Calculated properties

- cyclohexa-1,3-diene on the Ru(0001) surface, 1.59 nm² cell, chd: 1,3-cyclohexadiene: optB88-vdW//rev-vdW-DF2 (remark: not checked against measurements) coverage-averaged adsorption energy at 0.6/nm², per adsorbate, negative when stable -2.33 eV, coverage-averaged adsorption energy at 1.3/nm², per adsorbate, negative when stable -2.21 eV, coverage-averaged adsorption energy at 1.9/nm², per adsorbate, negative when stable -2.13 eV, coverage-averaged adsorption energy at 2.5/nm², per adsorbate, negative when stable -2.09 eV, coverage-averaged adsorption energy at 4.4/nm², per adsorbate, negative when stable -0.97 eV